- Ir(hfac)(CO)2 adsorbed on Ir(111) precovered with 4.3 C2H5 per nm², 1.61 nm² cell, hfac: hexafluoroacetylacetonate: rev-vdW-DF2 shortest iridium-iridium bond from adsorbate to surface 2.64 angstrom, closest C(ads)–Ir(surf) contact 1.93 angstrom, largest Ir-C bond length inside the adsorbate 2.05 angstrom, largest C-O bond length inside the adsorbate 1.27 angstrom, largest Ir-O bond length inside the adsorbate 2.10 angstrom, longest carbon-carbon bond length in the adsorbate 1.54 angstrom